Simulation summary

| crystal | space group | case | theory | remark | result |
|---|---|---|---|---|---|
| YGaN2 | P3m1 | - | DFT (LDA) | - | arithmetic mean of the Voigt and Reuss shear moduli 39.13 GPa; Young's modulus E in the Hill approximation 107.3 GPa; C11 200.4 GPa; C12 97.70 GPa; C13 114.6 GPa |
| O7Ta2Zn2 | Fd-3m, no. 227 | same cell size and shape as Cd2Ta2O7 | DFT-PBEsol | - | computed E_gap 1.45 eV |
| Cs2S2Zn | Ibam, no. 72 | +4.5% (001) biaxial strain | DFT (LDA) | - | d_max from Cs to its first coordination shell 3.993 Å; ε⊥ (normal to the (001) plane) -1.702 % |
| LaRe3Si2 | P6/mmm, no. 191 | - | RPBE | doubtful: it includes the strain energy of another functional's geometry | heat of formation -0.20 eV/atom |
| C3Nb2Ta | C2/m, no. 12 | C2/m site ordering, fraction of unlike pairs = 39% | SevenNet-0 (machine-learned potential) | - | E_rel (reference: C2/m ordering, 44% unlike pairs) 0.376 meV/atom |
| Li2NiO4Zr | C2/m, no. 12 | uniaxial ε_[010] = -2.4%, ε⊥ = 0 | DFT-PBE | - | net spin moment 0.25 μB per atom |
| Al3P2Sb | P3m1, no. 156 | - | DFT-HSE06 | - | computed E_gap 0.75 eV |
| WMoSe2Te2 | P-6m2 | +2% uniaxial strain along [11-20], other dimensions held | TASK | - | computed E_gap 0.64 eV |
| ZrNCl | - | sheet | PBE0@PBE | - | EA 3.92 eV |
| ordered ZrS0.25Se0.25Te1.5 | P3m1, no. 156 | - | optB88-vdW | doubtful: it includes the strain energy of another functional's geometry | heat of formation -1.04 eV/atom |
| Ag3InO2 | Cmce, no. 64 | -0.5% (100) biaxial strain | PET-OMat-S (machine-learned potential) | doubtful: it relaxed to a cell whose proportions differ from the given one's by over 8% | V/N 20.1 Å3/atom |
| Co3Rh | Cmmm, no. 65 | +1.6% (010) biaxial strain | DFT-PBEsol | - | density of states within about 0.2 eV of the Fermi energy 1.324 states/eV per atom; spin polarisation near the Fermi level -57.68 %; maximum local spin moment 1.907 μB |